- amorphous InGaZnO_x (In/Ga/Zn molar ratio 3/2/1), In atom (with a share of the trapped electrons; neighbours O at 2.15, 2.17, 2.29 and 2.44 Å; nearest metal Zn at 2.75 Å; 3.81 Å from the defect) at interstitial H (charge -1; as a hydroxyl; nearest metals Zn at 2.4 Å, Ga at 2.4 Å, Ga at 2.5 Å, Ga at 2.7 Å and In at 2.9 Å): r²SCAN (remark: such values missed their lab check, which had only other elements; a learned potential made the glass; metals trap two of the electrons, and in HSE06 such forms are almost never as stable as charge +1; includes a lasting rearrangement of the glass) QCC C_Q for In-115 -234 MHz, η_Q 0.12
- amorphous InGaZnO_x (In/Ga/Zn molar ratio 3/1/1), In atom (bonded to 5 O; 2.76 Å from the defect) at an O vacancy holding one H (charge +1; as H on metal; the missing O was bonded to 1 In and 2 Ga; nearest metals Ga at 1.9 Å, Ga at 2.2 Å, In at 2.8 Å, In at 3.4 Å and In at 3.5 Å): HSE06 on r2SCAN geometries (remark: such values missed their lab check, which had only other elements; a learned potential made the glass) QCC C_Q for In-115 303 MHz